crystal; case; functional; remark; transition-state energy referenced to the vapor-phase reactant [eV]; ΔE_TS relative to the clean surface (gas-phase reference for both) [eV]
MoO2Br2(a) → MoOBr2(a) + O(a) on the Mo(110) surface with a preadsorbed oxygen density of 10.7 atoms/nm²; lateral cell area: 1.12 nm²; RPBE//rev-vdW-DF2; "the layer has a lower arrangement that the search missed; the saddle has no imaginary mode on a rigid slab; the layer rearranges into a higher form than its reference, and a lower one may exist; an earlier saddle may be higher"; 0.10; 3.08